Task: estimate the HSE06 ΔSCF on r²SCAN geometries result for a Ga atom (with a share of the trapped electrons; neighbours O at 1.88, 1.91 and 1.98 Å; nearest metal In at 2.63 Å; 1.59 Å from the defect) at an O vacancy holding one H (charge -1; as H on metal; the missing O was bonded to 2 In, 1 Ga and 1 Zn; nearest metals Ga at 1.6 Å, In at 2.1 Å, In at 2.2 Å, Zn at 2.9 Å and Zn at 3.0 Å) in amorphous mixed oxide of indium, gallium and zinc in the atomic proportions 3:2:1 (remark: not checked against measurements; a learned potential made the glass; it may ionize in a larger cell; metals trap two of the electrons, and in HSE06 such forms are almost never as stable as charge +1; without the cell's charged background, about 0.2 eV higher per unit of positive charge).
Answer: gallium 2p core-level binding energy minus its mean value in the film without defects -0.77 eV